(010)-oriented distrontium cerium oxide surface in Pbam, #55, 5.1-Å-thick slab
functional: DFT-PBEsol
computed band gap: 2.4 eV

VCr, (010)-cut slab, parent-cubic {110} orientation, thickness of about 10 Å, with replacement of the outermost chromium by iron
functional: DFT-r2SCAN
work function: 4.7 eV

Pd8SbSe2 in C2/m, (100) surface, 20.9 Å film
functional: DFT-r2SCAN
density of states within about 0.2 eV of the Fermi level: 0.444 states/eV per atom

CrPt2Ni in P4/mmm, #123
functional: SevenNet-0 (machine-learned potential)
formation energy: -0.2 eV per atom

RhPt8Al2 in C2/m, #12
functional: DFT-PBEsol
remark: without LO-TO splitting
highest zone-center phonon: 312 cm⁻¹

(100)-oriented Fe3Ni2 surface in Pmna, #53, 8.0-Å-thick slab
functional: DFT-r2SCAN
computed band gap: 0.0 eV

In2GaSb3 in P21, neutral O interstitial, 24-atom cell, from the pure elements
functional: PBEsol+D3
remark: doubtful: it includes the strain energy of another functional's geometry
formation energy: -1.3 eV

CaCu4Al7Pb in P1, middle pair
functional: DFT-r2SCAN
shortest distance between the two Pb atoms: 3.377 Å

(110)-oriented HfZrCSi surface in P4/mmm, #123, 10.0-Å-thick slab
functional: DFT-HSE06
density of states within about 0.2 eV of the Fermi level: 0.114 states/eV per atom

(100)-oriented AgCu2PSe4 surface in I-42m, #121, 8.6-Å-thick slab
functional: N12-SX
electron affinity: 4.1 eV

Sr3Sn4Sb in I4/mcm, #140, K replacing Sr (11-fold site), 1/12 substitution
functional: DFT-r2SCAN
density of states within about 0.4 eV of the Fermi level: 0.498 states/eV per atom

cuprite dicopper oxide, Na replacing Cu, 1/16 substitution
functional: DFT (LDA)
remark: doubtful: it includes the strain energy of another functional's geometry
substitution energy: -1.3 eV

Ta3WMo2, (100)-cut slab, thickness ≈ 9 Å, indices referred to the ordered cell, Nb substituted for the outermost Mo
functional: DFT-HSE06
work function: 5.0 eV

Ti2InN MAX phase, Nb replacing In, 1/8 substitution
functional: DFT-HSE06
density of states within about 0.4 eV of the Fermi level: 0.383 states/eV per atom

BaCaZn2Ga2 in P-3m1, #164
functional: vdW-DF-cx
density of states within about 0.4 eV of the Fermi level: 0.530 states/eV per atom

(110)-oriented HfZr2Zn3 surface in P4/mmm, #123, 7.0-Å-thick slab
functional: DFT-r2SCAN
surface energy: 1.9 J/m²